Simulation summary

According to r²SCAN, the [010]-tilt symmetric (109) grain boundary in WSi2 (C11b structure) (remark: not checked against measurements) has a grain boundary energy of 2.083 J/m² and an excess volume per area of 0.26 Å.

According to r²SCAN, the SnO2 (rutile) (301)[010] STGB (remark: not checked against measurements) has a grain boundary energy of 0.371 J/m² and an excess volume per area of 0.17 Å.

According to RPBE, the Σ59 (553)[1-10] symmetric tilt grain boundary in fluorite CoSi2 (remark: not checked against measurements; may include another fault beside the boundary; a lower structure may exist; may depend on the cell's size) has a grain boundary energy of 1.022 J/m².

At the PBEsol level, the Σ37 (750)[001] symmetric tilt grain boundary in fcc Al (remark: the same calculation in r2SCAN missed its lab check) shows a grain boundary energy of 0.493 J/m².

At the r²SCAN level, the Σ11 (113)[1-10] symmetric tilt grain boundary in fcc Ir (remark: this method missed its lab check) shows a grain boundary energy of 0.605 J/m² and an excess volume per area of 0.13 Å.

According to RPBE, the Σ49 (853)[-111] symmetric tilt grain boundary in bcc Ta (remark: the same calculation in r2SCAN missed its lab check) has a grain boundary energy of 1.036 J/m².

At the PBEsol level, the Σ25[001](710) STGB in BCC Fe (remark: the same calculation in r2SCAN missed its lab check) shows a grain boundary energy of 1.414 J/m².

At the RPBE level, the asymmetric 74° grain boundary (-2 -8 5)/(6 -2 9) in L10 TiAl (remark: not checked against measurements; a lower structure may exist; sensitive to the k-points) shows a grain boundary energy of 0.74 J/m².

At the PBEsol level, the twin boundary on (40-41) in WC-type TaN (remark: not checked against measurements; a lower structure may exist) shows a grain boundary energy of 2.775 J/m².

At the r²SCAN level, the Σ7 (111) twist grain boundary in diamond-cubic Ge (remark: not checked against measurements; may depend on the cell's size) shows a grain boundary energy of 0.516 J/m² and an excess volume per area of 0.17 Å.

At the PBEsol level, the asymmetric 41.0° grain boundary (1 -11 7)/(3 -3 1) (Σ57) in CsCl-type RuAl (remark: not checked against measurements) shows a grain boundary energy of 1.8 J/m².

At the r²SCAN level, the Σ55 (756)[11-2] symmetric tilt grain boundary in bcc Mo (remark: this method missed its lab check) shows a grain boundary energy of 2.116 J/m² and an excess volume per area of 0.23 Å.

According to r²SCAN, the Σ3 (22-1)/(001)[1-10] asymmetric tilt grain boundary in rock-salt TiN (remark: not checked against measurements) has a grain boundary energy of 2.3 J/m² and an excess volume per area of 0.59 Å.

At the RPBE level, the Σ53 (6-41)[11-2] symmetric tilt grain boundary in fcc Cu (remark: the same calculation in r2SCAN missed its lab check; may depend on the cell's size) shows a grain boundary energy of 0.632 J/m².

At the r²SCAN level, the (31-44) twin boundary in hcp Zr (remark: this method missed its lab check; a lower structure may exist; may depend on the cell's size) shows a grain boundary energy of 0.689 J/m² and an excess volume per area of 0.05 Å.

At the r²SCAN level, the (11-24) twin GB in MoP (WC prototype) (remark: not checked against measurements) shows a grain boundary energy of 1.825 J/m² and an excess volume per area of 0.28 Å.

According to PBEsol, the (42-61) twin boundary in WC-type WC (remark: not checked against measurements; a lower structure may exist) has a grain boundary energy of 4.175 J/m².

According to PBEsol, the Σ3 (110) twist grain boundary in diamond-cubic Si (remark: not checked against measurements) has a grain boundary energy of 0.631 J/m².

At the r²SCAN level, the Σ3 (110) twist grain boundary in CsCl-type IrAl (remark: not checked against measurements) shows a grain boundary energy of 0.725 J/m² and an excess volume per area of 0.15 Å.

At the r²SCAN level, the β-Ga2O3 (-111) twin boundary (remark: not checked against measurements) shows a grain boundary energy of 1.125 J/m² and an excess volume per area of 0.66 Å.

According to RPBE, the asymmetric 44.4° grain boundary (1 -11 5)/(-1 -1 1) (Σ21) in fcc Rh (remark: not checked against measurements) has a grain boundary energy of 1.33 J/m².

At the r²SCAN level, the (221) twin GB in NiSi (MnP prototype) (remark: not checked against measurements; a lower structure may exist) shows a grain boundary energy of 1.107 J/m² and an excess volume per area of 0.17 Å.

At the PBEsol level, the Σ13 (431)[-111] symmetric tilt grain boundary in fluorite NiSi2 (remark: not checked against measurements) shows a grain boundary energy of 1.004 J/m².

At the r²SCAN level, the (10-13)[1-210] symmetric tilt grain boundary in hcp Re (remark: this method missed its lab check) shows a grain boundary energy of 0.571 J/m² and an excess volume per area of 0.07 Å.

According to r²SCAN, the Σ33 (225)[1-10] symmetric tilt grain boundary in CsCl-type NiAl (remark: not checked against measurements; a lower structure may exist; may depend on the cell's size) has a grain boundary energy of 1.01 J/m² and an excess volume per area of 0.26 Å.

According to PBEsol, the θ-CuAl2 (-5 -3 4)/(0 -1 3) 43° asymmetric GB (remark: not checked against measurements) has a grain boundary energy of 0.47 J/m².

At the PBEsol level, the Σ43 (335)[1-10] symmetric tilt grain boundary in rock-salt TiC (remark: not checked against measurements) shows a grain boundary energy of 1.938 J/m².

At the RPBE level, the Σ67 (337)[1-10] symmetric tilt grain boundary in rock-salt TaC (remark: not checked against measurements) shows a grain boundary energy of 2.197 J/m².

At the PBEsol level, the (43-72) TB in h.c.p. Ru (remark: the same calculation in r2SCAN missed its lab check) shows a grain boundary energy of 2.240 J/m².

According to r²SCAN, the Σ21 (111) twist grain boundary in diamond-cubic C (remark: not checked against measurements) has a grain boundary energy of 3.447 J/m² and an excess volume per area of 0.14 Å.

According to PBEsol, the Σ81 (778)[1-10] symmetric tilt grain boundary in bcc W (remark: the same calculation in r2SCAN missed its lab check) has a grain boundary energy of 2.564 J/m².

At the RPBE level, Σ3 (771)/(113)[1-10] asymmetric tilt grain boundary in fcc Ag (remark: the same calculation in r2SCAN missed its lab check; sensitive to the k-points) shows a grain boundary energy of 0.193 J/m².